* fcc-Rh(001)/N/fcc-Rh(001) with an interfacial N areal density of 6.9 nm⁻², stacking from bottom to top, close-packed rows parallel: r2SCAN (remark: an idealized interface) Q$_{Bader}$/A of the N -5.5 e/nm²
* Ru(0001)/N/Ru(0001) sandwich (hcp Ru, 3.5 N atoms per nm²), stacking from bottom to top, close-packed rows parallel: r2SCAN (remark: an idealized interface) Q$_{Bader}$/A of the N -3.9 e/nm²